Q: What does DFT (PBEsol) give for rhombohedral Na2Li2CaP2 (space group R-3m) (-1.6% uniaxial deformation along [1-100])?
A: The lowest zone-centre optic mode frequency (negative when imaginary) is 133.0 1/cm.

Q: What does DFT (PBEsol) give for tetragonal ordered Mg0.5Hg0.5GeAs2 (space group I-4)?
A: The lowest zone-centre optic mode frequency (negative when imaginary) is 36.41 1/cm.

Task: estimate the PET-MAD-S 1.6+D3(BJ) (machine-learned potential) result for Ga7AlS8 (space group P3m1).
Answer: lowest zone-centre optic mode frequency (negative when imaginary) 14.97 1/cm

Task: estimate the optB88-vdW result for orthorhombic CN (space group Pnnm) (-0.5% uniaxial deformation along [010]).
Answer: lowest zone-centre optic mode frequency (negative when imaginary) 289.6 1/cm

Q: What does r2SCAN meta-GGA give for YPd2Al (space group P63/mmc) (+2.25% shear strain between [11-20] and [1-100])?
A: The lowest zone-centre optic mode frequency (negative when imaginary) is 74.27 1/cm.

Q: What does DFT (PBEsol) give for cubic AlN (space group F-43m) (biaxial ε∥ = -3%, (001) plane)?
A: The lowest zone-centre optic mode frequency (negative when imaginary) is 666.6 1/cm, the Tr(κL)/3 at room temperature is 328.1 W/(m·K), the in-plane (⊥ c) lattice thermal conductivity at room temperature is 321.0 W/(m·K), the κL,c(300 K) is 342.4 W/(m·K) and the average lattice thermal conductivity of the isotopically pure crystal at room temperature is 328.7 W/(m·K).
Experiment gives unstrained AlN (P63mc) a thermal conductivity of 250 W/(m K) (ceramic). Experiment gives unstrained AlN (phase not stated) a thermal conductivity of 180 W/(m K) (ceramic, sintered with 8% Y2O3, yttrium aluminate second phase). Experiment gives unstrained AlN (wurtzite, P63mc) a thermal conductivity of 2.85 W/(cm K) (300 K, highest measured value).

Task: estimate the GAM result for trigonal ordered In0.5Ga0.5As0.75Sb0.25 (space group P3m1) (P = 0.5 GPa).
Answer: lowest zone-centre optic mode frequency (negative when imaginary) 31.07 1/cm

Q: What does PET-MAD-S 1.6 (machine-learned potential) give for monoclinic Ti2NbGeSi5 (space group C2)?
A: The lowest zone-centre optic mode frequency (negative when imaginary) is 148.0 1/cm.

Task: estimate the DFT (PBEsol) result for chalcopyrite AgGaS2 (space group I-42d) (biaxial ε∥ = -1.5%, (001) plane).
Answer: lowest zone-centre optic mode frequency (negative when imaginary) 34.95 1/cm

Q: What does DFT (PBEsol) give for c-BN (-2.4% uniaxial deformation along [001])?
A: The lowest zone-centre optic mode frequency (negative when imaginary) is 1063 1/cm, the Tr(κL)/3 at room temperature is 961.6 W/(m·K), the in-plane (⊥ c) lattice thermal conductivity at room temperature is 970.9 W/(m·K), the κL,c(300 K) is 942.9 W/(m·K) and the average lattice thermal conductivity of the isotopically pure crystal at room temperature is 1996 W/(m·K).
In the lab, unstrained BN (cubic, F-43m) shows a thermal conductivity of 760 W/(m K) (300 K) and a thermal conductivity of 6 W/(cm K) (300 K). In the lab, unstrained BN (zinc blende, F-43m) shows a thermal conductivity of 7.4 W/(cm K), or 740 W/(m K) (300 K, highest experimentally achieved).

Q: What does DFT-LDA give for AgBiOSe (space group P4/nmm) (-3% biaxial strain in the (110) plane)?
A: The lowest zone-centre optic mode frequency (negative when imaginary) is 40.92 1/cm.

Task: estimate the r2SCAN meta-GGA result for tetragonal SrHfO3 (space group I4/mcm) (-1.5% biaxial strain in the (110) plane).
Answer: lowest zone-centre optic mode frequency (negative when imaginary) -98.01 1/cm, ⟨ε∞⟩ 4.091 and zero-frequency electronic refractive index (directional average) 2.022